Computed values

r²SCAN predicts that B2 PdIn has a density of states within about 0.2 eV of the Fermi level of 0.310 states/eV per atom and a mean Fermi velocity of 11.15 10⁵ m/s. GGA-PBEsol gives AgInGeO₄ in I4̄, no. 82 a volume of 16.2 Å³/atom.